Simulation summary

We ran HISS + transition-state theory with r²SCAN prefactors on oxygen vacancy in low-density amorphous InGaZnO4 (5.53 g/cm³) (168-atom sample no. 4) (remark: a learned potential made the glass; not checked against measurements; corrected for the glass's own relaxation) and found that its log10 of the defect's diffusivity in cm²/s (at 100 °C, Fermi level at the conduction band minimum, with trapping at charge 0) is -31.3, its log10 of the defect's diffusivity in cm²/s (at 200 °C, Fermi level at the conduction band minimum, with trapping at charge 0) is -24.6, its log10 of the defect's diffusivity in cm²/s (at 300 °C, Fermi level at the conduction band minimum, with trapping at charge 0) is -20.2 and its log10 of the defect's diffusivity in cm²/s (at 400 °C, Fermi level at the conduction band minimum, with trapping at charge 0) is -17.1.